Calculations on an O atom (bonded to 1 In and 2 Zn; to 2 In and 2 Zn without the defect; 2.87 Å from the defect) at interstitial H (charge -1; as H on metal; nearest metals Zn at 1.7 Å, Ga at 1.7 Å, Zn at 2.8 Å, Zn at 2.9 Å and Ga at 3.1 Å) in non-crystalline In–Ga–Zn oxide with [In]:[Ga]:[Zn] = 5:1:3 with DFT-r2SCAN (remark: not checked against measurements; a learned potential made the glass; usually not the lowest form at this charge; includes a lasting rearrangement of the glass; without the cell's charged background, about 0.2 eV higher per unit of positive charge; with the core hole its sign may differ) yield an initial-state O 1s core-level shift (CLS) from the mean O binding energy in the defect-free film of -0.67 eV and an O 1s binding energy shift in the initial-state approximation, relative to the same atom without the defect of -0.06 eV.
Calculations on gaseous IrS3⁺ (singlet, rearranged, cation of: iridium trisulfide) with ωB97X-D3(BJ) (remark: lacks the spin-orbit correction) yield a Hirshfeld atomic charge of Ir of 0.31 e, a least positive Hirshfeld partial charge among the sulfur atoms of 0.20 e and a maximum Hirshfeld partial charge among the S atoms of 0.27 e.